{"compound": "monoclinic HfO₂ with a fluorinated (001) face carrying bridging fluorine at an areal density of 7.6 nm⁻²", "system": "surface Hf atom (bonded to 4 O and 2 F, and to F of the adsorbate; 1.1 Å below the adsorbate-free surface's top heavy atom; one of 2 alike) beside reacted hexafluorobutadiene (split into C4F5 (on Hf and O) and F (on Hf)), coverage 0.95 × 10¹⁴ cm⁻²", "method": "r²SCAN on r²SCAN+rVV10 geometries", "remark": "one of several forms of this termination; the surface is metastable, as it has a lower form; other products may be lower", "Bader atomic charge q(Hf) in the electronic ground state [e]": 2.67, "Q_Bader of Hf (final state, incl. core-hole charge) [e]": 2.84, "initial-state ΔBE(Hf 4f7/2) range across like atoms (max − min) [eV]": 0.21}